tetragonal strontium hafnate [I4/mcm, #140], Mg on the Sr site, 1 in 6 / SCAN+rVV10 / calculated widest DOS gap near the Fermi level EF 4.635 eV / calculated ε(lowest unoccupied) − ε(highest occupied) 4.635 eV [lab value: undoped SrHfO3 (cubic perovskite, Pm-3m): band gap 6.1 eV]
Pb₇SnS₈ [P4/mmm, #123] / PBEsol0 / calculated widest DOS gap near the Fermi level EF 0.690 eV / calculated ε(lowest unoccupied) − ε(highest occupied) 0.690 eV
Mn2SCl2 [C2/m], Fe substituting for Mn, 1 in 12 / r²SCAN / calculated widest DOS gap near the Fermi level EF 1.063 eV / calculated ε(lowest unoccupied) − ε(highest occupied) 1.063 eV
B₈N₃P₄As [Pmm2, #25] / HSE / calculated widest DOS gap near the Fermi level EF 1.402 eV / calculated ε(lowest unoccupied) − ε(highest occupied) 1.402 eV
Mg₂Zn₅STe₆ [R3m, #160], neutral Mg vacancy (next to 1 S and 3 Te), 42-atom cell / r²SCAN / calculated widest DOS gap near the Fermi level EF 1.161 eV / calculated ε(lowest unoccupied) − ε(highest occupied) 0.000 eV
GeSi₅C₅Sn [P3, #143], vanadium on the Si site (site 1 of 3), 1 in 15 / r2SCAN+D3(BJ)-ATM / calculated widest DOS gap near the Fermi level EF 0.544 eV / calculated ε(lowest unoccupied) − ε(highest occupied) 0.544 eV
MgTiIrGa [F4̄3m, #216] / vdW-DF-C09 / calculated widest DOS gap near the Fermi level EF 1.038 eV / calculated ε(lowest unoccupied) − ε(highest occupied) 1.038 eV
HgTe [P3221] / M06-2X / calculated widest DOS gap near the Fermi level EF 3.112 eV / calculated ε(lowest unoccupied) − ε(highest occupied) 3.112 eV [lab value: HgTe (phase not stated): band gap 0.0 eV (zero-gap material)]
BeZn₃Te₄ [P4̄3m, #215] / evGW0@PBEsol / calculated widest DOS gap near the Fermi level EF 2.643 eV / calculated ε(lowest unoccupied) − ε(highest occupied) 2.643 eV
NpSeO5, N substituting for O (site 3 of 3) in a sheet, 5% N / HSE (remark: doubtful) / calculated widest DOS gap near the Fermi level EF 2.540 eV
barium metatantalate [C2/m, #12], Nb on the Ta site, 1 in 12 / HSE / calculated widest DOS gap near the Fermi level EF 5.495 eV / calculated ε(lowest unoccupied) − ε(highest occupied) 5.495 eV [lab value: undoped BaTa2O6 (orthorhombic): band gap 4.1 eV]
TiSiC₂ [P6₃mc, #186], Zr on the Ti site, 1 in 8 / GGA-PBEsol / calculated widest DOS gap near the Fermi level EF 1.039 eV / calculated ε(lowest unoccupied) − ε(highest occupied) 1.039 eV
AcYTl2Se4 [P2/m], Hg substituting for Tl (site 1 of 2), 1 in 8 / GGA-PBEsol (remark: doubtful: the moment doesn't fit the electron count, so bands are partly filled on this k-mesh) / calculated widest DOS gap near the Fermi level EF 0.681 eV / calculated ε(lowest unoccupied) − ε(highest occupied) 0.000 eV
LiScAs₂O₇ [C2, #5], S on the O site (site 1 of 4), 1 in 21 / HSEsol / calculated widest DOS gap near the Fermi level EF 5.118 eV / calculated ε(lowest unoccupied) − ε(highest occupied) 5.118 eV
AgAl₃As₂Se₂ [P4̄m2, #115], S on the Se site, 1 in 8 / HSE12 / calculated widest DOS gap near the Fermi level EF 2.391 eV / calculated ε(lowest unoccupied) − ε(highest occupied) 2.391 eV
SnGeTe2 [Pm], neutral Ge-on-Sn antisite (site 2 of 2), 32-atom cell / sX-LDA / calculated widest DOS gap near the Fermi level EF 0.317 eV / calculated ε(lowest unoccupied) − ε(highest occupied) 0.317 eV
PbCd3S4 [Pm], neutral Pb vacancy, 32-atom cell / HSE / calculated widest DOS gap near the Fermi level EF 1.938 eV / calculated ε(lowest unoccupied) − ε(highest occupied) 1.938 eV
HgZnSe2 [P-4m2] / HSE / calculated widest DOS gap near the Fermi level EF 0.861 eV / calculated ε(lowest unoccupied) − ε(highest occupied) 0.861 eV
rocksalt zinc oxide [Fm3̄m, #225], neutral O vacancy, 32-atom cell / GW (G0W0 from r2SCAN) / calculated widest DOS gap near the Fermi level EF 2.435 eV / calculated ε(lowest unoccupied) − ε(highest occupied) 2.435 eV [lab value: undoped ZnO (phase not stated): band gap 3.2 eV (near room temperature)]
chalcopyrite cadmium silicon arsenide [I4̄2d, #122] / HSE / calculated widest DOS gap near the Fermi level EF 1.461 eV / calculated ε(lowest unoccupied) − ε(highest occupied) 1.461 eV [lab value: band gap 1.55 eV (chalcopyrite)]
CdZn3Te4 [P-4m2], Bi substituting for Te (next to 2 Cd and 2 Zn), 1 in 16 / r²SCAN / calculated widest DOS gap near the Fermi level EF 1.025 eV / calculated ε(lowest unoccupied) − ε(highest occupied) 0.000 eV
YTlSeTe [P6̄m2, #187], neutral Se vacancy, 32-atom cell / DD-RSH-CAM (remark: doubtful) / calculated widest DOS gap near the Fermi level EF 0.776 eV
CsK₂RhO₂ [I4/mmm, #139], neutral K vacancy, 30-atom cell / HISS / calculated widest DOS gap near the Fermi level EF 2.672 eV / calculated ε(lowest unoccupied) − ε(highest occupied) 0.000 eV / total magnetic moment per cell 11 μB / max. atomic spin moment ms 1.340 μB
4H-zinc sulfide, Sn on the Zn site (site 1 of 2), 25% Sn / HSE / calculated widest DOS gap near the Fermi level EF 1.163 eV / calculated ε(lowest unoccupied) − ε(highest occupied) 1.163 eV [lab value: undoped ZnS (4H, P63mc): band gap 3.85 eV]